First-principles data

## ordered W₀.₅Mo₀.₅Al₅ [P312, No. 149], Ga atom occupying an Al lattice site (Ga_{Al}) (site 4 of 5), 1-in-30 replacement
PBE results
DOS within ~0.4 eV of E_F: 0.199 states/eV per atom

## CuZnO₂ [P3m1, No. 156], neutral O-site vacancy (V_{O}) (next to 1 Cu and 3 Zn), 36-site supercell
PBEsol results
DOS within ~0.4 eV of E_F: 0.528 states/eV per atom

## Mn₂CoIrSi₂ [Pmc2₁, No. 26]
PBEsol results
DOS within ~0.4 eV of E_F: 0.717 states/eV per atom
spin polarization near the Fermi level: -15.23 %
highest spin moment of any atom: 2.917 μB

## 9R Li
LAK results
DOS within ~0.4 eV of E_F: 0.394 states/eV per atom

## ordered Sn₀.₃₇₅Ge₀.₆₂₅ [R3m, No. 160], neutral F at an interstitial site (Fᵢ), 32-site supercell
LDA results
DOS within ~0.4 eV of E_F: 0.116 states/eV per atom

## MoAlB MAB phase, Cl atom occupying a B lattice site (Cl_{B}), 1-in-10 replacement
r2SCAN results
DOS within ~0.4 eV of E_F: 0.248 states/eV per atom

## TiPtSTe₃ [Pm, No. 6], Bi atom occupying a Te lattice site (Bi_{Te}) (site 2 of 3), 1-in-12 replacement
LDA results
DOS within ~0.4 eV of E_F: 0.304 states/eV per atom

## V₆HgGe [Pm3̄, No. 200]
revPBE results
remark: doubtful
DOS within ~0.4 eV of E_F: 1.380 states/eV per atom

## Rb₄Au₇Sn₂ [R3̄m, No. 166], Cs atom occupying a Rb lattice site (Cs_{Rb}) (17-fold site), 1-in-8 replacement
PBE results
DOS within ~0.4 eV of E_F: 0.267 states/eV per atom

## cubic Laves phase HfW₂, neutral Hf-site vacancy (V_{Hf}), 24-site supercell
r²SCAN+rVV10 results
DOS within ~0.4 eV of E_F: 0.665 states/eV per atom

## ordered Hf₀.₂₅Ti₀.₇₅N [Pm3̄m, No. 221], neutral Ti-site vacancy (V_{Ti}), 32-site supercell
LAK results
DOS within ~0.4 eV of E_F: 0.397 states/eV per atom

## Mo₂AlC MAX phase, neutral N at an interstitial site (Nᵢ), 32-site supercell
revTPSS results
DOS within ~0.4 eV of E_F: 0.543 states/eV per atom

## Ti₅Ge₃ [P6₃/mcm, No. 193], neutral Ti-site vacancy (V_{Ti}) (8-fold site), 32-site supercell
PBE results
DOS within ~0.4 eV of E_F: 0.811 states/eV per atom

## LaPd₂Sb₂ [P4/nmm, No. 129]
r2SCAN results
DOS within ~0.4 eV of E_F: 0.358 states/eV per atom

## ordered Sn₀.₅Ge₀.₃Si₀.₂ [R3m, No. 160]
PBEsol results
DOS within ~0.4 eV of E_F: 0.136 states/eV per atom

## MoVS4 [P-6m2]
LDA results
DOS within ~0.4 eV of E_F: 0.360 states/eV per atom
spin polarization near the Fermi level: -10.65 %
highest spin moment of any atom: 0.547 μB

## Na₆HgSb [P6̄m2, No. 187], Sn atom occupying a Sb lattice site (Sn_{Sb}), 1-in-6 replacement
PBEsol results
DOS within ~0.4 eV of E_F: 0.362 states/eV per atom

## Ta₃Nb₃PN₅ [C2, No. 5]
LDA results
DOS within ~0.4 eV of E_F: 0.113 states/eV per atom
ΔE_mix vs. C2 TaNbP₂ and C2 TaNbN₂: 180.2 meV per atom

## NbWS₃Te [P3m1, No. 156]
PBEsol results
remark: doubtful
DOS within ~0.4 eV of E_F: 0.481 states/eV per atom

## ordered Ta₀.₅Nb₀.₅Al₃ [P4/mmm, No. 123], neutral Nb antisite on the Ta site (Nb_{Ta}), 32-site supercell
optB88-vdW results
DOS within ~0.4 eV of E_F: 0.155 states/eV per atom

## TiPt₃SSe₇ [Pm, No. 6]
PBE+D3(BJ) results
remark: doubtful: it relaxed to a cell whose proportions differ from the given one's by over 8%
DOS within ~0.4 eV of E_F: 0.260 states/eV per atom

## diamond cubic Sn
RPBE results
DOS within ~0.4 eV of E_F: 0.113 states/eV per atom
frequency of the highest optical mode at Γ in the computed cell: 169.8 cm-1

## CsCl-type YRh, neutral Rh antisite on the Y site (Rh_{Y}), 32-site supercell
RPBE results
DOS within ~0.4 eV of E_F: 0.531 states/eV per atom

## antiperovskite Ti₃AlN
LAK results
DOS within ~0.4 eV of E_F: 0.895 states/eV per atom

## KAg3 [Pm-3m]
PBE results
DOS within ~0.4 eV of E_F: 0.360 states/eV per atom
direction-averaged Drude plasma frequency: 6.259 eV
ρ_0λ averaged over transport directions: 12.60 10⁻¹⁶ Ω m²

## ordered Ta₀.₅Nb₀.₅Co₃ [P6̄m2, No. 187]
optB88-vdW+U results
DOS within ~0.4 eV of E_F: 0.853 states/eV per atom

## PtAu₂Cu₉ [P3̄m1, No. 164]
PBE results
DOS within ~0.4 eV of E_F: 0.256 states/eV per atom

## Ti₅Al₂C₃ MAX phase, Pb atom occupying an Al lattice site (Pb_{Al}), 25% Pb doping
LAK results
DOS within ~0.4 eV of E_F: 0.316 states/eV per atom

## Pb3Ge8C [Pm]
LAK results
DOS within ~0.4 eV of E_F: 0.269 states/eV per atom

## Sr₃Fe₂O₅Cl₂ [I4/mmm, No. 139], Te atom occupying a Cl lattice site (Te_{Cl}), 12.5% Te doping
PBEsol results
remark: not the ground state
DOS within ~0.4 eV of E_F: 0.324 states/eV per atom
spin polarization near the Fermi level: -26.39 %
total spin magnetic moment of the cell: 28.14 μB
highest spin moment of any atom: 2.878 μB

## TiNbRu4Al2 [R-3m], neutral Ru-on-Ti antisite, 32-atom cell
PBEsol results
remark: doubtful
DOS within ~0.4 eV of E_F: 0.465 states/eV per atom

## Hf₂NbMoN₄ [P6̄m2, No. 187], neutral Mo antisite on the Hf site (Mo_{Hf}), 32-site supercell
PBEsol results
DOS within ~0.4 eV of E_F: 0.395 states/eV per atom